Task: estimate the r2SCAN result for Cu (space group Fm-3m) (in compression along [110], other stresses relaxed) (remark: past the first instability in r2SCAN).
Answer: d_min(Cu–Cu) at peak stress (neighbor pairs of the unstrained lattice) 1.77 Å and longest Cu–Cu bond length at peak stress (bonds as defined in the unstrained crystal) 2.63 Å